DFT results

polar orthorhombic (Pca21) ZrO2 with N on 3.12% of the anion sites and F on 3.12% of the anion sites (stress-free, Zr32O60N2F2 cell, uniform polarization reversal with oxygen crossing the cation planes, through Pbcm) was studied in r²SCAN+rVV10, where its V/N_cation at the transition state equals 33.39 Å3 and its calculated E_gap (at the transition state) equals 4.09 eV.
Within DFT-r2SCAN, the complex formed by vanadium at the Si position and the Si vacancy in 4H-SiC (space group P6_3mc) (Si_h–Si_k site pair, M(q = -1) = 2 μ_B, M(q = -2) = 1 μ_B) (remark: the spin is unsure) is found to have a mass-weighted displacement ΔQ between charge states -1 and -2 of 1.17 amu^½ Å and a ΔR_max between charge states -1 and -2 of 0.11 angstrom.